First-principles data

At the r²SCAN+rVV10 level, Co(0001) with Ir on 1/4 of the lattice sites of the first layer (remark: the added element's arrangement is assumed) shows a work function φ of 5.29 eV.

According to rev-vdW-DF2, the (113) surface of TiSi2 (space group Fddd) (outer planes as cut: Si/Si/Ti/Ti at depths of 0.0/0.6/0.8/1.4 Å, axes: 4.8 × 8.3 × 8.5 Å) (remark: not checked against measurements) has a work function φ of 4.66 eV. In the lab, TiSi2 (Fddd) shows a work function of 3.95 eV.

At the rev-vdW-DF2 level, a (201) slab of intermetallic PdAl (space group P213, cubic) (outer planes as cut: Al/Al/Al/Al at depths of 0.0/0.3/0.7/1.0 Å) (remark: not checked against measurements) shows a work function φ of 4.25 eV.

According to RPBE//rev-vdW-DF2, the (101) surface of CuAl2 (space group I4/mcm) (outer planes as cut: Cu/Al/Al/Cu at depths of 0.0/0.3/1.5/1.9 Å, axes: 6.0 × 6.0 × 4.9 Å) (remark: not checked against measurements) has a work function φ of 4.09 eV.

According to r²SCAN+rVV10 on rescaled PBEsol geometries, a (6-1-50) slab of Ru (space group P63/mmc, hexagonal) (unreconstructed, terrace ending in a close pair of planes, vicinal to (10-10), second lowest-energy edge termination in PBEsol, whose least coordinated atom is Ru with 5 neighbours) (remark: not checked against measurements; run without spin, though a magnetic state lies lower) has a work function φ of 4.59 eV. Measurements on Ru (hcp, P63/mmc) find a work function of 4.52 eV (photoelectric).

At the RPBE on rescaled PBEsol geometries level, the (223) surface of TiN (space group Fm-3m) (unreconstructed, vicinal to N-ended (111), second lowest-energy edge termination in PBEsol at midway chemical potentials, whose least coordinated atom is Ti with 3 neighbours, with 1.3 fewer N atoms per period than the crystal and its terraces would have) (remark: not checked against measurements) shows a work function φ of 4.73 eV. Experimentally, TiN (Fm-3m) has a work function of 3.75 eV.

At the LDA on rescaled PBEsol geometries level, a (553) slab of cobalt silicide (CoSi2) (fluorite structure, unreconstructed, terrace ending in a whole Si-Co-Si layer, vicinal to (111), second lowest-energy edge termination in PBEsol at midway chemical potentials, whose least coordinated atom is Si with 4 neighbours, with 1 more Si atom per period than the crystal and its terraces would have) (remark: not checked against measurements) shows a work function φ of 5.29 eV.

According to LDA on rescaled PBEsol geometries, the (3 2 -1) free surface of W (space group Im-3m, cubic) (unreconstructed, vicinal to (110)) (remark: not checked against measurements) has a work function φ of 4.71 eV.

At the r²SCAN+rVV10//rev-vdW-DF2 level, a (210) slab of intermetallic Mo3Al (space group Pm-3n, cubic) (outer planes as cut: Al/Mo/AlMo4/Mo at depths of 0.0/0.6/1.1/1.7 Å) (remark: not checked against measurements) shows a work function φ of 4.45 eV.

According to RPBE//rev-vdW-DF2, a (210) slab of intermetallic PtAl2 (space group Fm-3m, cubic) (outer planes as cut: Al2/Pt/Al2/Pt at depths of 0.0/0.7/1.3/2.0 Å) (remark: not checked against measurements) has a work function φ of 4.17 eV.

At the r²SCAN+rVV10//rev-vdW-DF2 level, a (101) slab of intermetallic Al3Ta (space group I4/mmm, tetragonal) (outer planes as cut: Ta/Al/Al/Al at depths of 0.0/0.9/1.8/2.6 Å, axes: 3.8 × 3.8 × 8.6 Å) (remark: not checked against measurements) shows a work function φ of 3.47 eV. When Al3Ta (phase not stated) is measured, the work function is 3 eV (1500 K, approximate).

At the RPBE//rev-vdW-DF2 level, the (100) surface of PtSi (space group Pnma) (outer planes as cut: Si/Si/Pt/Pt at depths of 0.0/0.8/1.8/1.9 Å, axes: 5.7 × 3.6 × 6.0 Å) (remark: not checked against measurements) shows a work function φ of 4.93 eV. Experimentally, PtSi (Pnma) has a work function of 5.4 eV (300 K).